Calculated properties

reaction [Ti(C₂O₄)(OH)₂(H₂O)₂] + C₂H₂O₄ ⇌ [Ti(C₂O₄)₂(H₂O)₃] + H₂O in aqueous solution, ligand, in any protonation state: oxalate / ωB97M-V/SMD//B3LYP-D4 with 12 explicit outer waters plus a DLPNO-CCSD(T) correction found without them (remark: not checked against measurements, and ωB97M-V/SMD's mean absolute error on binding constants is 2.5 log units) / base-10 logarithm of the equilibrium constant at 25 °C 4.9
short-circuited thin-film capacitor of (001)-oriented P4mm PbTiO₃ contacted by the NbO₂ planes of two SrNbO₃(001) electrodes, 17 cation planes thick, ending in PbO, cubic perovskite SrNbO3 strained to fit the film, started as one domain, polarity named as it started / PBEsol on r2SCAN+rVV10 geometries (remark: the same calculation in HSE06 missed its lab check; the film split into two opposed domains, so its polarization and field are only means; the relaxation didn't fully converge; sensitive to the k-mesh; sensitive to spin; carriers spilled into the film in r2SCAN+rVV10, so barriers and fields reflect a pinned band edge, not the interface; rough, as the potential in the film isn't linear) / conduction-band offset from the electrode Fermi level (P away from the interface) -0.55 eV / Schottky barrier for electrons ΦBn (P toward the contact) -0.68 eV / hole injection barrier at the electrode from which the polarization points away 2.07 eV / Schottky barrier for holes ΦBp (P toward the contact) 2.20 eV